Compound, Space group, Method, Bulk modulus [GPa], measured
rock-salt BaO, Fm-3m, vdW-DF2, 67, "bulk modulus = 74.06 GPa (298 K, isothermal)"
chalcopyrite ZnSnAs₂, -, vdW-DF3-opt2, 56, -